Computed values

According to PBEsol+D3, a Ga atom occupying a Si lattice site in Ge2SiN4 (Imma, #74) (1 in 4) (remark: doubtful: it includes the strain energy of another functional's geometry) has a substitution energy of 3.6 eV.
According to GGA-PBEsol, a (110) film of ZnS (about 10 Å thick, with Se for the outermost S) has a mean distance to the nearest neighbour of 2.300 Å, a height between the outermost atoms of 8.220 Å and a distance from a replaced site to the nearest atom of the rest of the film of 2.347 Å.